According to PBE0-D3(BJ), the gas-phase reaction GaH2(CF3) → GaH + CHF3 (remark: not checked against measurements) has a reaction enthalpy at 298 K of 34.2 kJ/mol and a reaction entropy at 298 K and 1 bar of 119 J/(mol K). At the ωB97M(2)//PBE0-D3(BJ) level, the gas-phase reaction Hf(nBu)(NMe2)3 → HfH(NMe2)3 + C4H8 (C4H8: 1-butene) (remark: not checked against measurements) shows a reaction enthalpy at 298 K of 113.0 kJ/mol. At the r²SCAN-D4//PBE0-D3(BJ) level, the gas-phase reaction WF6 → WF5 + F shows a reaction enthalpy at 298 K of 525.3 kJ/mol. At the r²SCAN-D4//ωB97X-D3(BJ) level, the bimolecular oxidative-addition reaction between RhCl(CO)(g) and H2O(g) producing RhH(OH)Cl(CO)(g) (remark: the same calculation in ωB97M-V missed its lab check on transition metals' reaction enthalpies) shows a reaction enthalpy at 298 K of -51.4 kJ/mol. According to PBE0-D3(BJ)//ωB97X-D3(BJ), the bimolecular oxidative-addition reaction between PtCl2(CO)(g) and SiH4(g) producing PtH(SiH3)Cl2(CO)(g) (remark: the same calculation in ωB97M-V missed its lab check on transition metals' reaction enthalpies; a species has a lower, rearranged form; the bond is only partly broken in the product) has a reaction enthalpy at 298 K of -128.3 kJ/mol. According to CCSD(T)//ωB97X-D3(BJ), the reaction MoO2Cl2(g) + Si2H6(g) → MoO2(SiH3)Cl(g) + SiH3Cl(g) (remark: not checked against measurements; a species has a lower, rearranged form) has a reaction enthalpy at 298 K of 20.7 kJ/mol. According to CCSD(T)//ωB97X-D3(BJ), the gas-phase ligand exchange Ga(CH3)3 + Al(CH3)2Cl → Ga(CH3)2Cl + Al(CH3)3 (remark: not checked against measurements) has a reaction enthalpy at 298 K of 26.5 kJ/mol. At the CCSD(T)//ωB97X-D3(BJ) level, the gas-phase abstraction pathway from TaF5 + CH3 to TaF4 + CH3F (remark: the same calculation in ωB97M-V missed its lab check on transition metals' reaction enthalpies; strong spin-orbit coupling is left out) shows a reaction enthalpy at 298 K of 124.9 kJ/mol. At the r²SCAN+rVV10//PBE0-D3(BJ) level, the gas-phase reaction Ru(cymene)(chd) → Ru(cymene) + chd (chd: 1,3-cyclohexadiene, cymene: p-cymene) (remark: not checked against measurements) shows a reaction enthalpy at 298 K of 375.7 kJ/mol. According to rev-vdW-DF2//PBE0-D3(BJ), the gas-phase reaction Ta(CH3O)5 → Ta(CH3O)3(HCHO) + CH3OH (remark: not checked against measurements) has a reaction enthalpy at 298 K of 180.5 kJ/mol. According to ωB97M(2)//PBE0-D3(BJ), the gas-phase reaction B(OiPr)3 → B(OH)(OiPr)2 + propene (remark: not checked against measurements) has a reaction enthalpy at 298 K of 66.2 kJ/mol. At the optB88-vdW//PBE0-D3(BJ) level, the gas-phase reaction Rh(acac)(cod) → Rh(cyclo[CH2CH2CHCHCH2CHCHCH])(acac) + H (acac: acetylacetonate, cod: 1,5-cyclooctadiene) (remark: not checked against measurements) shows a reaction enthalpy at 298 K of 356.2 kJ/mol.